Simulation summary

gaseous MgCpCl⁺, doublet, cation of: chloro(cyclopentadienyl)magnesium by ωB97X-D3(BJ) → min. Mg-C distance (centre to ligand) 2.424 angstrom, maximum Mg–C distance (central atom to ligand) 2.456 angstrom, R_Mg–Cl 2.133 angstrom, Cl–Mg–Cp bond angle 179 deg